Calculated properties

* a free-standing (001) film of 8 cation layers cut from monoclinic (P21/c) HfO2, with 2 H2O taken up on each face per 26 Å² cell: r2SCAN+rVV10 (remark: not checked against measurements) Δd_1,2/d<sub>bulk</sub> (cation layers counted from the surface, average of both surfaces) 1.0 %, Δd_2,3/d<sub>bulk</sub> (cation layers counted from the surface, average of both surfaces) 0.1 %, Δd_3,4/d<sub>bulk</sub> (cation layers counted from the surface, average of both surfaces) 0.2 %, Δd_4,5/d<sub>bulk</sub> (cation layers counted from the surface, average of both surfaces) 0.1 %
* slab model of the monoclinic ZrO<sub>2</sub> (111) surface (P21/c, free-standing, 5 cation layers), 3 H<sub>2</sub>O(ads) per side per cell, cell area 49 Å²: r2SCAN+rVV10 (remark: not checked against measurements) Δd_1,2/d<sub>bulk</sub> (cation layers counted from the surface, average of both surfaces) 0.4 %, Δd_2,3/d<sub>bulk</sub> (cation layers counted from the surface, average of both surfaces) 0.3 %
* slab model of the monoclinic Hf<sub>0.5</sub>Zr<sub>0.5</sub>O<sub>2</sub> (-111) surface (P21/c, free-standing, 5 cation layers), Hf and Zr ordered on alternate planes, bare slab with its in-plane cell relaxed, areas taken before relaxation: r2SCAN+rVV10 (remark: this method missed its lab check) Δd_1,2/d<sub>bulk</sub> (cation layers counted from the surface, average of both surfaces) 1.1 %, Δd_2,3/d<sub>bulk</sub> (cation layers counted from the surface, average of both surfaces) 0.8 %